DFT results

a P vacancy near the interface of Al2O3 on In-terminated InP(001), 7.9 Å into the InP from interface 2, the lower cation-terminated (001) face of InP against Al2O3, at a site bonded to 4 In / TASK (remark: one site in one model; one charge is only metastable; the same calculation in HSE06 missed its lab check) / transition level above valence band of InP (+3/+1): -0.07 eV / transition level above valence band of InP (+2/+1): -0.28 eV